Calculated properties

We ran optB86b-vdW on C11H12FIN4O3 (No. 1) (at 2 GPa) and found that its calculated smallest direct gap is 2.864 eV.